DFT results

[DFT-r2SCAN] Bi₂Sn₃Sb₆ (R3m, no. 160), external pressure of 2 GPa: DOS near EF (about ±0.4 eV) = 0.367 states/eV per atom
[DFT-PBEsol] Fe6C3N2 (R-3m), on the lattice of Al6C3N2 (remark: doubtful): DOS near EF (about ±0.4 eV) = 0.924 states/eV per atom, spin polarization around the Fermi energy = -17.39 %, modulus of rigidity (Hill average) = 40.77 GPa, VRH-averaged elastic modulus E = 99.98 GPa, single-crystal elastic constant C11 = 96.56 GPa, single-crystal elastic constant C12 = 24.24 GPa
[DFT-HSE06] Ti6Co4Si3Ge3 (Amm2), on the lattice of Hf6Co4Si3Ge3: DOS near EF (about ±0.4 eV) = 0.573 states/eV per atom
[DFT-PBEsol] SnSi₂ (Pmna, no. 53), +1% axial strain in the [010] direction: DOS near EF (about ±0.4 eV) = 0.156 states/eV per atom, strain energy Es = 0.662 meV per atom, uniaxial stress σ (positive in tension) = 0.789 GPa
[DFT-r2SCAN] Pb₂CdSnTe₄ (P4/mmm, no. 123), ordered P4mm structure with 57% unlike-atom pairs (remark: doubtful): DOS near EF (about ±0.4 eV) = 0.131 states/eV per atom
[r²SCAN+D3(BJ)] C₂₆H₁₂Br₄GaS₁₄ (P2₁/m, no. 11), under biaxial strain of +1.6% in the (001) plane: DOS near EF (about ±0.4 eV) = 0.059 states/eV per atom
[r²SCAN-L] ordered InSb₀.₅As₀.₅ (P6̄m2, no. 187): DOS near EF (about ±0.4 eV) = 0.453 states/eV per atom
[MS-B86bl] Y₃IrCuNiAl₃ (P6̄2c, no. 190): DOS near EF (about ±0.4 eV) = 0.780 states/eV per atom
[DFT-r2SCAN] SrMnIrAs₂ (F222, no. 22), +1.6% axial strain in the [001] direction: DOS near EF (about ±0.4 eV) = 0.454 states/eV per atom, largest on-site spin moment = 3.580 Bohr magnetons, strain energy Es = 0.816 meV per atom, uniaxial stress σ (positive in tension) = 0.614 GPa
[AM05] Ag₄Al₃GaTe₈ (Cm, no. 8), -4.5% axial strain in the [001] direction: DOS near EF (about ±0.4 eV) = 0.100 states/eV per atom
[TM] BaMg₆Cu₂Au₂ (Amm2, no. 38), in the BaMg₆Ag₂Au₂ lattice: DOS near EF (about ±0.4 eV) = 0.544 states/eV per atom
[DFT-r2SCAN] Sr₄Pd₈Bi₃Sb (Fmm2, no. 42), biaxially strained by +3% in the (010) plane, cell otherwise fixed: DOS near EF (about ±0.4 eV) = 0.410 states/eV per atom, strain energy Es = 14.95 meV per atom, average in-plane stress (tensile positive) = 3.078 GPa
[PBEsol+SOC] Pu₃Sn (P4mm, no. 99): DOS near EF (about ±0.4 eV) = 3.059 states/eV per atom, largest on-site spin moment = 4.676 Bohr magnetons, magnitude of the largest atomic orbital magnetic moment = 2.061 Bohr magnetons
[DFT-PBEsol] Ba4Ru2SO7 (C2/m): DOS near EF (about ±0.4 eV) = 0.543 states/eV per atom, modulus of rigidity (Hill average) = 42.76 GPa, VRH-averaged elastic modulus E = 114.0 GPa, ν_VRH = 0.333, longitudinal sound velocity vl (polycrystalline) = 5.056 km/s, transverse acoustic velocity vT in polycrystalline form = 2.532 km/s
[mBEEF] Sr2Cu2O5 (Pbam), -2% uniaxial strain along [001]: DOS near EF (about ±0.4 eV) = 0.364 states/eV per atom
[r²SCAN+SOC] VMoSiGe₃ (Cm, no. 8): DOS near EF (about ±0.4 eV) = 0.335 states/eV per atom
[DFT-r2SCAN] NbV₂W₉ (Immm, no. 71), applied [010]–[001] shear of +3.6%: DOS near EF (about ±0.4 eV) = 0.428 states/eV per atom, strain energy Es = 7.228 meV per atom, stress in shear = 4.080 GPa
[SOGGA] NbMn₃Ga₂C₂ (P3m1, no. 156), nonmagnetic calculation: DOS near EF (about ±0.4 eV) = 1.026 states/eV per atom
[DFT-r2SCAN] Ag₂CuAu₉ (C2/m, no. 12), under biaxial strain of +0.75% in the (100) plane: DOS near EF (about ±0.4 eV) = 0.256 states/eV per atom, strain energy Es = 0.989 meV per atom, average in-plane stress (tensile positive) = 1.165 GPa
[BLYP] HfTiZr₂Ta₄Ge₄ (P4mm, no. 99), +2% axial strain in the [100] direction: DOS near EF (about ±0.4 eV) = 0.561 states/eV per atom
[DFT-PBEsol] Fe4Pt6CoNi (P4/mmm), at 4 GPa: DOS near EF (about ±0.4 eV) = 1.025 states/eV per atom, spin polarization around the Fermi energy = -29.11 %, largest on-site spin moment = 2.856 Bohr magnetons
[DFT-r2SCAN] Ru₂NiCuAl₂ (P4mm, no. 99), +1% [100] uniaxial strain, lateral dimensions fixed: DOS near EF (about ±0.4 eV) = 0.826 states/eV per atom, strain energy Es = 0.980 meV per atom, uniaxial stress σ (positive in tension) = 2.682 GPa
[optB88-vdW] Ta3Au3Zn3Al2Ga (P-1): DOS near EF (about ±0.4 eV) = 0.410 states/eV per atom
[rev-vdW-DF2] Ga₂AlN₂Sb (P6₃mc, no. 186), external pressure of 1.5 GPa (remark: doubtful): DOS near EF (about ±0.4 eV) = 0.201 states/eV per atom